DFT results

## BN [F-43m], (110) surface, 5.1 Å film
DFT-LDA results
calculated band-gap energy: 2.43 eV
measured: bulk BN (cubic (zincblende), F-43m): band gap 6.0 eV (indirect)

## TiWRh2 [P4/mmm], (110) surface, 5.9 Å film
r²SCAN results
calculated band-gap energy: 0.00 eV

## rutile vanadium(IV) oxide, (100) face, film thickness 6.9 Å
GGA-PBE results
calculated band-gap energy: 0.00 eV
measured: bulk VO2 (phase not stated): optical gap 0.6 eV (threshold of d-d transitions, semiconducting phase, optical absorption)

## CrTiN2 [#123], (110) face, film thickness 6.2 Å
GGA-PBEsol results
calculated band-gap energy: 0.00 eV

## wurtzite cadmium(II) selenide [#186]
PBE+D3(BJ) results
calculated band-gap energy: 0.74 eV
measured: band gap 1.7 eV (hexagonal)

## LaAgO2 [R-3m], (11-20) surface, 7.7 Å film
HSE06@PBE results
calculated band-gap energy: 3.88 eV

## VSe2 (vanadium(IV) selenide) [#164], 2D sheet, 3 ML
rev-vdW-DF2 results
calculated band-gap energy: 0.00 eV

## Al2CS [#160], (11-20) face, film thickness 8.6 Å
r²SCAN results
calculated band-gap energy: 0.88 eV

## Ta2WMo [Immm]
WC results
calculated band-gap energy: 0.00 eV

## ordered Hf0.5Zr0.5O2 [#7], (010) face, film thickness 15.1 Å
HSE06@PBE results
calculated band-gap energy: 5.30 eV

## In3P2Sb [#44], (010) face, film thickness 12.9 Å
GGA-PBE results
calculated band-gap energy: 0.47 eV

## B1 scandium monoselenide, (001) face, film thickness 10.9 Å
GGA-PBE results
calculated band-gap energy: 0.00 eV

## brookite TiO2 [Pbca], (010) surface, 4.6 Å film
HSEsol results
calculated band-gap energy: 4.89 eV
measured: bulk TiO2 (brookite, Pbca): band gap 3.0 eV

## NiPdCo2 [#47], (110) face, film thickness 4.2 Å
GGA-PBE results
calculated band-gap energy: 0.00 eV

## Al5In2 [#12]
DFT-LDA results
calculated band-gap energy: 0.00 eV

## SiGe [P3m1], (11-20) surface, 6.0 Å film, hydrogen-capped
PBEsol0 results
calculated band-gap energy: 2.78 eV
measured: Si0.5Ge0.5 (alloy, amorphous): optical gap 1.43 eV (film, hydrogenated a-Si,Ge:H, about 50 at.% Ge, magnetron sputtered, Tauc plot)